First-principles data

r2SCAN+U gives Ba2GdCu2CoO7 (Pmmm) a ρ of 6.92 g cm⁻³ and a formation energy with respect to competing phases of 18 meV per atom.
r2SCAN predicts that a (010)-oriented CaGd<sub>4</sub>O<sub>7</sub> surface (P-1) has a surface energy γ of 1.09 J/m².